Simulation summary

According to LDA, ZrO2:Ca (Pca2₁, 3.12% cation-site substitution, 1.56% of O sites vacant for charge balance) (one Zr31CaO63 quasi-random supercell as a single-domain (111) film, equibiaxial strain of -2%, Voigt axes set with 1 on the long axis and 3 on the polarization vector counted from the fluorite structure) (remark: not checked against measurements) has a piezoelectric constant d33,f of a clamped film (along its normal) of -4.04 pm/V.
At the ωB97M-V//r²SCAN+rVV10 level, 3-hexyne adsorbed on amorphous Al2O3 with 7.2 OH per nm² (1.11 nm² cell) (remark: not checked against measurements; includes a surface proton's move; one patch of a glass that a learned potential made; the slab has a lower form) shows a molecular adsorption energy (negative if bound) of -0.85 eV.